Calculated properties

At the DFT (r2SCAN) level, VTa₄TiC₆ (P3̄m1) shows a density of states within about 0.4 eV of the Fermi level of 0.344 states/eV per atom.
At the rev-vdW-DF2 level, ordered Ba₀.₂₅Sr₀.₇₅NiSi (I4mm) shows a density of states within about 0.4 eV of the Fermi level of 0.672 states/eV per atom.
At the DFT (r2SCAN) level, ordered Sr₀.₅Ca₁.₅Pb₃Ga (R3m) (same cell size and shape as SrCa₃Mg₆Ga₂) (remark: doubtful) shows a density of states within about 0.4 eV of the Fermi level of 0.432 states/eV per atom.
At the WC level, RuCd2 (I4/mcm) shows a density of states within about 0.4 eV of the Fermi level of 0.659 states/eV per atom.